Compound & Space group & System & Method & Remark & Result & experiment \\
\hline
L12 Pt3Ti & - & Be at the Pt position (Be_Pt), on 1 of 24 sublattice sites & HSE12s & - & electronic density of states near the Fermi level (within about 0.4 eV) 0.569 states/eV per atom & - \\
In2Ga3P4As & Imm2 & - & HISS & - & theoretical E_g 2.16 eV & - \\
W2TaS6 & Cm, no. 8 & neutral S vacancy (V_S) (site 4 of 6), 27 atoms per supercell & HSE06+D3(BJ) & - & electronic density of states near the Fermi level (within about 0.4 eV) 0.243 states/eV per atom & - \\
Ga2BaSi2(110) surface & Cmcm, no. 63 & 11.9 Å thin film & DFT (LDA) & doubtful & electronic density of states near the Fermi level (within about 0.2 eV) 0.316 states/eV per atom & - \\
Zn6HgCdTe8 & Cm, no. 8 & - & DFT-PBEsol & - & theoretical E_g 0.63 eV & - \\
HfNbInC & P-3m1 & neutral Nb interstitial, 32-atom cell, from the pure elements & r2SCAN+SOC & doubtful: it includes the strain energy of another functional's geometry & formation energy 5.21 eV & - \\
AlGa4InSb6 & Cm, no. 8 & - & PET-MAD-S 1.6 (machine-learned potential) & - & modulus of rigidity (Hill average) 27.79 GPa; modulus of elasticity (Hill average) 69.85 GPa; Poisson's ratio from the Hill-averaged bulk and shear moduli 0.257; H_V (empirical estimate) 4.196 GPa; polycrystalline longitudinal elastic wave velocity v_l 3.997 km s⁻¹; S-wave velocity of the polycrystalline material 2.286 km s⁻¹ & - \\
Zn3Hg2MgTe6 & Cm, no. 8 & As at the Te position (As_Te) (next to 3 Hg and 1 Zn), 16.7% As doping & rSCAN & - & theoretical largest energy gap near the Fermi level 0.634 eV; theoretical ε(lowest unoccupied) − ε(highest occupied) 0.000 eV & - \\
Ni4Sr3Sb4 & I-42m, no. 121 & La at the Sr position (La_Sr), on 1 of 9 sublattice sites & DFT-r2SCAN & - & electronic density of states near the Fermi level (within about 0.4 eV) 0.631 states/eV per atom & - \\
1T-titanium disulfide & P-3m1, no. 164 & - & HSE06+D3(BJ) & - & theoretical largest energy gap near the Fermi level 0.404 eV; theoretical ε(lowest unoccupied) − ε(highest occupied) 0.404 eV & optical gap = 0.7 eV (C6, 298 K, Ti1+xS2, x near 0) \\
Ti2MoCu & P4/mmm & - & DFT-r2SCAN & - & electronic density of states near the Fermi level (within about 0.2 eV) 0.937 states/eV per atom; mean Fermi speed 3.385 10⁵ m/s & - \\
CuFeBr2I2 & P1 & Te substituting for I (site 1 of 2), 1 in 8 & DFT-HSE06 & - & unit cell dimension a 6.251 Å; b-axis length 6.257 Å; c-axis lattice parameter 6.953 Å; mean dopant-site bond length (CN = 2) 2.524 Å; volume change per atom -2.059 % & - \\
Sb4Se4TeS & C2/m, no. 12 & - & rev-vdW-DF2 & - & modulus of rigidity (Hill average) 22.82 GPa; modulus of elasticity (Hill average) 56.83 GPa; highest Γ-point phonon frequency of the simulation cell 199.0 cm^-1; mixing energy relative to Sb2Se2Te and Sb2Se2S in the R-3m structure 20.19 meV per atom; Poisson's ratio from the Hill-averaged bulk and shear moduli 0.245 & - \\
Fe5Co6Si & Immm & - & PET-OMat-S (machine-learned potential) & - & modulus of rigidity (Hill average) 77.71 GPa; modulus of elasticity (Hill average) 200.4 GPa; Poisson's ratio from the Hill-averaged bulk and shear moduli 0.289; polycrystalline longitudinal elastic wave velocity v_l 5.707 km s⁻¹; S-wave velocity of the polycrystalline material 3.106 km s⁻¹; Debye characteristic temperature from elastic data 459.0 K & - \\
Pt2AuTe3 & P-3m1 & (0001) surface, 10.2 Å film & optB88-vdW & - & electron work function 5.02 eV & - \\
AuTa(110) surface & P4/mmm, no. 123 & 12.2 Å thin film & rMS-RPBEl & - & E_surf 2.02 J/m² & - \\
inverse Heusler Mn2CoGe & F-43m & Mg substituting for Mn (next to 4 Ge and 4 Mn), 12.5% Mg & DFT-r2SCAN & - & electronic density of states near the Fermi level (within about 0.4 eV) 0.438 states/eV per atom; spin polarization around the Fermi energy -7.05 %; total spin magnetic moment of the cell 30.89 Bohr magnetons; largest on-site spin moment 3.776 Bohr magnetons & - \\
Al8Sc3La & Cm, no. 8 & neutral antisite La on the Sc sublattice (La_Sc) (next to 12 Al and 4 Sc), 36 atoms per supercell & r2SCAN+SOC & - & electronic density of states near the Fermi level (within about 0.4 eV) 0.537 states/eV per atom & - \\
Mo2W2V7(001) surface & C2/m, no. 12 & 17.1 Å thin film & optPBE-vdW & - & electronic density of states near the Fermi level (within about 0.2 eV) 0.979 states/eV per atom & - \\
Sn2Hf2S5Se3 & P3m1, no. 156 & Al at the Sn position (Al_Sn) (next to 3 S and 3 Se), on 1 of 6 sublattice sites & r2SCAN+D3(BJ) & - & unit cell dimension a 3.660 Å; c-axis lattice parameter 24.22 Å; mean dopant-site bond length (CN = 6) 2.523 Å; volume change per atom -1.524 % & - \\
YH2Cl & P6/mmm, no. 191 & neutral Cl vacancy (V_Cl), relative to the pure elements, supercell of 32 atoms & DFT-r2SCAN & - & formation energy 4.78 eV & - \\
In4TeSe2S & Pm, no. 6 & - & r2SCAN+D3(BJ) & - & incompressibility 24 GPa & - \\
Cu2MnMgS4(100) surface & I-42m, no. 121 & 8.0 Å thin film & DFT (LDA) & - & largest on-site spin moment 4.175 Bohr magnetons & - \\
Pt2Al3 & P-3m1 & neutral Pt-on-Al antisite (11-fold site), 45-atom cell, Pt-rich & vdW-DF2 & - & formation energy -0.53 eV & - \\